Simulation summary

Ag2ZnSiO4 (Pc), carriers: electrons / HSE06 (remark: or more) / least vertical distance from the electrons' band to the next, near its edge, in HSE06 3 eV
Na₃BiSe₃ (P2₁3), carriers: electrons / HSE06 / least vertical distance from the electrons' band to the next, near its edge, in HSE06 0.09 eV / least vertical distance from the electrons' band to the next, near its edge, in HSE06, up to 5 eV 0.09 eV
Sr₃PbS₄ (I4/mmm), carriers: both / HSE06 / least vertical distance from the electrons' band to the next, near its edge, in HSE06 1.24 eV / least vertical distance from the electrons' band to the next, near its edge, in HSE06, up to 5 eV 1.24 eV / hole mass in HSE06, in the lightest direction 0.17 mₑ / hole mass in HSE06, in the heaviest direction 16.88 mₑ / density-of-states mass of the holes in HSE06 0.79 mₑ / assured density-of-states mass of the holes in HSE06 0.79 mₑ
Hg₃Be₄Te₇ (C2), carriers: both / HSE06 / least vertical distance from the electrons' band to the next, near its edge, in HSE06 0.43 eV / least vertical distance from the electrons' band to the next, near its edge, in HSE06, up to 5 eV 0.43 eV / hole mass in HSE06, in the lightest direction 0.33 mₑ / hole mass in HSE06, in the heaviest direction 0.61 mₑ / density-of-states mass of the holes in HSE06 0.44 mₑ / assured density-of-states mass of the holes in HSE06 0.44 mₑ
HgSnF₆ (P1̄), carriers: electrons / HSE06 / least vertical distance from the electrons' band to the next, near its edge, in HSE06 2.17 eV / least vertical distance from the electrons' band to the next, near its edge, in HSE06, up to 5 eV 2.17 eV
IGZO (Imma), carriers: electrons / HSE06 (remark: or more) / least vertical distance from the electrons' band to the next, near its edge, in HSE06 3 eV
ZnInNS (P3m1) / HSE06 (remark: or more) / least vertical distance from the electrons' band to the next, near its edge, in HSE06 3 eV
Ag₂BeSiO₄ (C222₁) / HSE06 (remark: or more) / least vertical distance from the electrons' band to the next, near its edge, in HSE06 3 eV
Sr₄Bi₂Te (I4̄2d), carriers: both / HSE06 / least vertical distance from the electrons' band to the next, near its edge, in HSE06 0.26 eV / least vertical distance from the electrons' band to the next, near its edge, in HSE06, up to 5 eV 0.26 eV / hole mass in HSE06, in the lightest direction 0.21 mₑ / hole mass in HSE06, in the heaviest direction 0.54 mₑ / density-of-states mass of the holes in HSE06 0.24 mₑ / assured density-of-states mass of the holes in HSE06 0.24 mₑ
suredaite (PbSnS₃), carriers: electrons / HSE06 / least vertical distance from the electrons' band to the next, near its edge, in HSE06 0.00 eV / least vertical distance from the electrons' band to the next, near its edge, in HSE06, up to 5 eV 0.00 eV / limited density-of-states mass of the electrons in HSE06 1.03 mₑ
PbLa₄SnS₈ (I4̄), carriers: electrons / HSE06 / least vertical distance from the electrons' band to the next, near its edge, in HSE06 0.57 eV / least vertical distance from the electrons' band to the next, near its edge, in HSE06, up to 5 eV 0.57 eV
barium fluorogermanate (R3̄m) / HSE06 (remark: or more) / least vertical distance from the electrons' band to the next, near its edge, in HSE06 3 eV
alpha-HgI2 (P42/nmc), carriers: both / HSE06 / least vertical distance from the electrons' band to the next, near its edge, in HSE06 1.18 eV / least vertical distance from the electrons' band to the next, near its edge, in HSE06, up to 5 eV 1.18 eV / hole mass in HSE06, in the lightest direction 0.53 mₑ / hole mass in HSE06, in the heaviest direction 1.03 mₑ / density-of-states mass of the holes in HSE06 0.54 mₑ / assured density-of-states mass of the holes in HSE06 0.54 mₑ
LuCuZn₂Te₄ (R3m), carriers: electrons / HSE06 / least vertical distance from the electrons' band to the next, near its edge, in HSE06 1.31 eV / least vertical distance from the electrons' band to the next, near its edge, in HSE06, up to 5 eV 1.31 eV / limited density-of-states mass of the electrons in HSE06 1.51 mₑ
cubic spinel zinc gallium oxide / HSE06 (remark: or more) / least vertical distance from the electrons' band to the next, near its edge, in HSE06 3 eV